Within r2SCAN+rVV10, bis(ethylcyclopentadienyl)ruthenium adsorbed on chlorinated m-HfO2(-111) (2.3 terminal Cl/nm², 6.9 bridging Cl/nm²) (1.31 nm² cell) (remark: includes the strain of a crowded layer) is found to have a shortest distance from the molecule's C to the surface's Cl of 3.13 Å and a net Bader charge of the adsorbed molecule of 0.01 e.